DFT results

We ran r2SCAN+rVV10 on the reaction C4H9S* → C4H9* + S* at a full inhibitor layer of butanethiol (bound by BuSH → C4H9S* + ½ H2; 6.1 per nm²) on clean copper (111) surface (in-plane cell area 1.48 nm²) and found that its S–C separation at the saddle point for the bond that breaks is 2.62 Å and its lower limit on the imaginary-mode wavenumber at the TS is 161 1/cm.